Simulation summary

Calculations on H3PO4-promoted aqueous Si–F hydrolysis in Si(SiH3)3–F (a model cluster for Si after halogen etching) (3 extra explicit H2O, [etchant] = 1 M, direct route, no adduct) with LC-ωPBE-D3(BJ)/SMD//B3LYP-D4 (remark: this method missed its lab check; the change with temperature is unreliable) yield a log10 of the Eyring rate per bond in s⁻¹ (80 °C, 1 mol/L of etchant) of 1.3 and a log10 of the Eyring rate per bond in s⁻¹ (160 °C, 1 mol/L of etchant) of 1.5.
Calculations on pseudomorphic Ru on Mo(110) with RPBE (remark: the same calculation in r2SCAN+rVV10 missed its lab check on wetting) yield an energy per atom to add monolayer 1 from the unstrained bulk metal (negative if it wets) of -0.07 eV, an energy per atom to add monolayer 2 from the unstrained bulk metal of 0.51 eV, an energy per atom to add monolayer 3 from the unstrained bulk metal of 0.29 eV, a change in surface energy from the first monolayer, against the bulk metal of -0.16 J/m², a binding energy per atom of the first monolayer against free atoms (positive if bound) of 6.05 eV and an energy per atom to bury the first monolayer under the substrate's top layer of 0.50 eV.
With LAK on r2SCAN geometries, we obtain for an O atom (bonded to 3 In; to 4 In without the defect; 2.15 Å from the defect) at interstitial H (charge -1; as a hydroxyl; nearest metals In at 2.7 Å, In at 2.9 Å, In at 2.9 Å, In at 3.0 Å and In at 3.2 Å) in amorphous In2O3 (remark: such values missed their lab check; a learned potential made the glass; the structure isn't a minimum in HSE06; it may ionize in a larger cell; metals trap two of the electrons, and in HSE06 such forms are almost never as stable as charge +1; includes a lasting rearrangement of the glass) a quadrupole coupling C_Q of ¹⁷O of 3.63 MHz.
Calculations on H2/RuSi(110) (CsCl-type, Ru/Si-terminated) with detailed balance with unit sticking on r2SCAN+rVV10//rev-vdW-DF2 (remark: the same calculation in rev-vdW-DF2 missed its lab check on binding energies) yield a log10 of the desorption rate constant in s⁻¹ (200 °C) of 10.1, a log10 of the desorption rate constant in s⁻¹ (300 °C) of 10.9 and a log10 of the desorption rate constant in s⁻¹ (400 °C) of 11.4.
With r2SCAN ΔSCF, we obtain for an O atom (of a hydroxyl; neighbours Ga at 1.93 Å (which has 4 O), Zn at 2.03 Å (5 O); H at 0.968 Å; 0.97 Å from the defect) at interstitial H (charge -1; as a hydroxyl; nearest metals Ga at 2.4 Å, Zn at 2.5 Å, In at 3.1 Å, Ga at 3.4 Å and Zn at 3.6 Å) in low-density amorphous InGaZnO4 (5.53 g/cm³) (remark: a learned potential made the glass; metals trap two of the electrons, and in HSE06 such forms are almost never as stable as charge +1; includes a lasting rearrangement of the glass; without the cell's charged background, about 0.2 eV higher per unit of positive charge) a core-level O 1s binding-energy shift (relative to its element's mean in the defect-free film) of 2.11 eV.
With LDA, we obtain for planar-constrained hexagonal h-Al0.67Sc0.33N with 2.08% of the cations replaced by La (fully relaxed Al31Sc16LaN48 supercell, one special quasi-random structure) (remark: not checked against measurements) a lattice constant a of 3.431 Å and a lattice constant c of 4.257 Å.
Calculations on Pca21-phase ZrO2 doped with 6.25% Y and 3.12% Ce (cation-site basis) and containing 1.56% compensating O vacancies (O-site basis) (zero stress, single Zr29Y2CeO63 SQS cell, homogeneous polarization switching with polar and spacer layers interchanged) with PBEsol (remark: the same calculation in r2SCAN+rVV10 missed its lab check; real films switch at far lower fields) yield an intrinsic coercive field from the path's steepest slope (forward) of 6.9 MV/cm and an intrinsic coercive field from the path's steepest slope (backward) of 4.5 MV/cm.
Calculations on the aqueous cleavage of the Sn-O bond of Sn(OH)3-OGa(OH)2(H2O) (a cluster model of an oxide of In, Ga, Zn or Sn, such as IGZO or ITO) by H3PO4 (3 further explicit waters, etchant at 1 mol/L, a path on which the metal first binds the new group) with ωB97M-V/C-PCM//B3LYP-D4 (remark: this method missed its lab check; the change with temperature is unreliable; rough, as its top isn't a saddle; the metal has fewer neighbors than in many solids, so may react far more easily than its film; the metal may hold too few waters; ωB97M-V's barriers on metals are below measured ones; forms with a further bridge, which can be much lower, were left out) yield a log10 of the Eyring rate per bond in s⁻¹ (80 °C, 1 mol/L of etchant) of -0.9 and a log10 of the Eyring rate per bond in s⁻¹ (160 °C, 1 mol/L of etchant) of 1.5.
With r2SCAN, we obtain for silicon at a Σ5 coincidence-site-lattice symmetric tilt boundary in fcc Rh, (210) plane and [001] tilt axis (Rh-site substitution, solute areal density 3.1 nm⁻²) (remark: the solute changed the boundary's structure) a shortest Si-Rh distance of 2.36 Å, a Bader charge of the Si solute of 1.01 e and an expansion normal to the boundary, relative to the clean one of -0.21 Å.
Calculations on the reaction O-H* + Hf(NEtMe)4 → O-Hf(NEtMe)3* + HNEtMe (Hf(NEtMe)4 = tetrakis(ethylmethylamido)hafnium) on Cu2O(100) with 5.6 bridging OH per nm² (a model of copper's native oxide) (1.43 nm² cell, gas at 10 Pa) with transition-state theory on HSE06-D3(BJ)//r2SCAN+rVV10 (remark: r2SCAN+rVV10 missed its lab check on sticking probabilities; an upper limit; no saddle was found) yield a log10 of the net rate per site in s⁻¹, ignoring competing reactions (150 °C) of 4.1, a log10 of the net rate per site in s⁻¹, ignoring competing reactions (250 °C) of 4.1, a log10 of the net rate per site in s⁻¹, ignoring competing reactions (350 °C) of 4.0 and a log10 of the net rate per site in s⁻¹, ignoring competing reactions (450 °C) of 4.0.
With rev-vdW-DF2, we obtain for an ordered monolayer of the phosphonic acid C12H24F3O3P (R-PO(OH)2 → RPO3H* + H*, R = 12,12,12-trifluorododecyl, H* on a surface anion) on clean alpha-Al2O3 (0001) (3-molecule cell, 3.83 molecules/nm²) (remark: includes a rearrangement of the surface) a number of gauche bonds in the tails of 0 per cell, a mean number of bonds to the surface of 2 per molecule and a mean bond length from the molecule's O to the surface's Al of 1.86 Å.
Calculations on the gas-phase oxidative addition of Si2H6 to RuCl2(CO)2 to form Ru(SiH3)2Cl2(CO)2 with PW6B95-D3(BJ)//ωB97X-D3(BJ) (remark: the same calculation in ωB97M-V missed its lab check on transition metals' reaction enthalpies; a species has a lower, rearranged form; the path may end in a higher isomer of the product; a species is a high-lying triplet, not what would really form) yield a reaction enthalpy at 298 K of 25.3 kJ/mol.